[GGA-PBE] Ru2Si [Pnma], on the lattice of Ni2Si: N(E) within ~0.4 eV of EF = 0.587 states/eV per atom
[PBEsol+D3] rock-salt SiC [Fm-3m]: N(E) within ~0.2 eV of EF = 0.138 states/eV per atom
[GGA-PBEsol] TiCo3O6 [R3] (remark: doubtful: the gap is so narrow that the bands may be crossed or inverted): calculated E_gap = 0.09 eV
[HSE06@PBE] SiC3O8 [P3m1]: calculated E_gap = 4.20 eV
[LDA] GaAlPSb [R3m]: volume per atom = 23.9 Å³/atom
[MACE-MPA-0 (machine-learned potential)] ScAlN2 [P4/mmm], under biaxial strain of +0.8% in the (110) plane (remark: without LO-TO splitting): highest Γ-point phonon frequency = 537 cm-1
[LDA] LaYSc2O6 [Cm], +2% biaxial strain parallel to (001), zero out-of-plane strain: strain-induced change in total energy = 7.964 meV per atom, mean biaxial stress (tension positive) = 5.136 GPa
[r²SCAN+D3(BJ)] hexagonal GeO2: calculated smallest direct gap = 3.931 eV [experimental value: band gap = 6.6 eV (hexagonal, quartz type)]
[mBJ] As2SiO5 [Cmc21]: hole effective mass (harmonic mean over directions) = 2.671 m₀
[PET-OMat-S (machine-learned potential)] GeSiCSn [P-4m2]: E_f = 0.49 eV/atom
[WC] HfSc3N4 [Pm-3m], uniaxially strained by +3% along [001]: N(E) within ~0.2 eV of EF = 0.150 states/eV per atom
[LDA] Al4TeSe2S [P3m1] (remark: doubtful: it includes the strain energy of another functional's geometry): E_f = -0.65 eV/atom
[GLLB-SC] Sc2SeTe2, two-dimensional structure: electron effective mass m* = 0.49 m₀
[GGA-PBEsol] PtTaVS6, two-dimensional structure: net magnetization = 0.22 Bohr magnetons per atom
[GGA-PBEsol] SnGeSeTe [Pmm2]: frequency of the lowest Γ-point optical mode (negative values denote imaginary frequencies) = 32.41 cm-1
[GGA-PBEsol] Cd2HgS2Se [Imm2]: frequency of the lowest Γ-point optical mode (negative values denote imaginary frequencies) = 29.15 cm-1
[PBE0] SiSe2 [P3121], under biaxial strain of -1% in the (0001) plane: calculated smallest direct gap = 3.101 eV
[revPBE] B2 YRh [Pm-3m], -0.75% uniaxial strain along [001]: N(E) within ~0.2 eV of EF = 0.551 states/eV per atom, strain-induced change in total energy = 0.098 meV per atom, axial stress under uniaxial loading (tensile positive) = -0.425 GPa
[GGA-PBEsol] NbV2MoO6 [R3] (remark: doubtful): net magnetization = 0.28 Bohr magnetons per atom
[PET-OMat-S (machine-learned potential)] Fe2CoPt [P2/m] (remark: without LO-TO splitting): highest Γ-point phonon frequency = 272 cm-1
[LDA] Ti2CS MAX phase: N(E) within ~0.2 eV of EF = 0.241 states/eV per atom
[PET-MAD-S 1.6 (machine-learned potential)] BaPbTi2O6 [Imm2], under biaxial strain of -1% in the (001) plane: strain-induced change in total energy = 2.570 meV per atom, mean biaxial stress (tension positive) = -3.297 GPa
[SCAN] TaVN2 [Amm2], under biaxial strain of +0.8% in the (001) plane: N(E) within ~0.2 eV of EF = 0.080 states/eV per atom
[GGA-PBE] SnSi4Ge5 [I-4m2], under biaxial strain of -1.5% in the (001) plane: lattice constant a = 3.979 Å, unit cell dimension c = 28.91 Å, crystal density = 4.312 g/cm3, mean nearest-neighbour distance = 2.441 Å, minimum distance from Sn to its nearest neighbors = 2.603 Å, maximum first-shell Sn–neighbour separation r_max = 2.603 Å
[GGA-PBE] Zn6STe5 [Cm], under biaxial strain of +1% in the (010) plane: maximum first-shell Te–neighbour separation r_max = 2.722 Å, strain perpendicular to the (010) plane = -0.671 %
[HSE06] berlinite AlPO4 [P3221]: calculated E_gap = 7.36 eV [experimental value: AlPO4 (phase not stated): optical gap = 8.1 eV]
[LAK] RhRu2Al3 [P-3m1]: N(E) within ~0.2 eV of EF = 0.447 states/eV per atom
[GGA-PBE] Pd3Cd3Sb2 [Pm]: E_f = -0.22 eV/atom
[LDA] InScO3 [R32]: volume per atom = 11.8 Å³/atom
[r²SCAN] CaPbSn2Se6 [P4/mmm]: calculated E_gap = 0.00 eV
[GGA-PBE] Li2AgAlN2 [Pmn21]: calculated E_gap = 0.37 eV
[r²SCAN] HfCrN2 [P-6] (remark: not the ground state; doubtful): N(E) within ~0.4 eV of EF = 0.433 states/eV per atom